Simulation summary

| formula | space group | theory | remark | result | observed |
|---|---|---|---|---|---|
| barium strontium oxide (BaSr₄O₅) | I4/m | HSE06 hybrid DFT | - | calculated electronic band gap 4.08 eV | - |
| intermetallic Sr₂CdBi₂ | Cmc2₁ | r2SCAN+rVV10 | another defect is cheaper | lowest antisite pair formation energy 1.87 eV | - |
| calcium gallium germanide (Ca₄Ga₃Ge) | Pmm2 | r2SCAN meta-GGA | - | K_0 43 GPa | - |
| Ag₈B₇C₃₂N₃₂Nb | R3 | HSE06 hybrid DFT | - | calculated minimum direct energy gap 2.93 eV | - |
| intermetallic Mn₁₄FeGa | Cmmm | r2SCAN meta-GGA | - | magnetic moment 0.49 μB per atom | - |
| yttrium iron boride (YFe₅B₂) | P4/mmm | r2SCAN meta-GGA | - | volume 12.6 Å3/atom | - |
| (010)-oriented GeSe₂Sr surface | P2₁/c | r2SCAN+rVV10 | - | E_vac − E_VBM (semilocal DFT) 4.30 eV; χ (semilocal DFT) 2.44 eV | - |
| Cs₂GeTe₄ | Pnma | r2SCAN+rVV10 | - | K_0 17 GPa | - |
| Ga₃Ge₂O₁₄Sr₃Ta | P321 | r2SCAN meta-GGA | - | magnetic moment 0.00 μB per atom | - |
| C54 titanium digermanide | - | GGA-PBEsol | - | density ρ 6.90 g cm⁻³; energy above the convex hull of competing phases -60 meV atom⁻¹; density of states at the Fermi level 0.36 per eV per atom | density 6.69 g/cm³ (TiSi2 type, X-ray) |
| cesium tantalum nickel selenide (Cs₂TaNiSe₄) | C2/c | r2SCAN+rVV10 | - | density ρ 5.22 g cm⁻³; energy above the convex hull of competing phases 9 meV atom⁻¹; E_coh per atom 4.32 eV/atom | - |
| lithium calcium tin selenide (LiCa₇Sn₄Se₁₆) | C2/m | r2SCAN meta-GGA | - | volume 28.2 Å3/atom | - |